Computed values

DFT-r2SCAN run on trigonal LiAgVF₆ (space group P312, trigonal) finished: formation energy = -2.71 eV/atom
MS-B86bl run on rhombohedral Hf₃Cr₂C₂N₃ (space group R3m, rhombohedral) (remark: doubtful: it includes the strain energy of another functional's geometry) finished: formation energy = -0.88 eV/atom
DFT-HSE06 run on orthorhombic ordered In₀.₅Al₀.₅S (space group Pnma, orthorhombic) (remark: doubtful: it includes the strain energy of another functional's geometry) finished: formation energy = -0.82 eV/atom
rev-vdW-DF2 run on monoclinic Pd₄Te₃SeI₈ (space group Cm, monoclinic) finished: formation energy = -0.45 eV/atom
DFT-PBEsol run on monoclinic La₃AuO₆ (space group P2/m, monoclinic) finished: formation energy = -2.79 eV/atom
DFT-HSE06 run on Cu2In5GaP4S4 (space group I-42m) finished: formation energy = -0.49 eV/atom
MACE-MPA-0 (machine-learned potential) run on hexagonal Co₄Cu₃Pd (space group P-6m2, hexagonal) finished: formation energy = 0.13 eV/atom
OFR2 run on tetragonal URh₂Ge₂ (space group I4/mmm, tetragonal) (remark: doubtful: it includes the strain energy of another functional's geometry) finished: formation energy = -0.56 eV/atom